Computed values

r2SCAN+rVV10 run on Si(100)-(2×1)-H phase with all dimers doubly occupied as H–Si–Si–H, band of the umbrella of CH3 bonded to C (3 modes per cell) at the reacting site after the step Si-H* + Hf(NEtMe)4 → Si-Hf(NEtMe)3* + HNEtMe, 1.2 nm² supercell (remark: not checked against measurements; this method's intensities are noisy on Si and Ge, and weak ones by twofold or more; the product may have lower forms) finished: per-cell infrared absorption intensity for light polarized normal to the surface = 9.4 km/mol
PBEsol run on hydroxylated α-cristobalite SiO2(101) (single silanols, 4.9 OH/nm²), band of the Si-H stretch of SiH2 bonded to two O (2 modes per cell) at the reacting site after the step O-SiH2I* + H2O → O-SiH2(OH)* + HI (earlier: SiH2I2 binds at O-H and loses I as HI), 1.6 nm² supercell (remark: not checked against measurements; the product may have lower forms; rough, from few k-points) finished: in-plane infrared intensity I_x + I_y per cell = 160 km/mol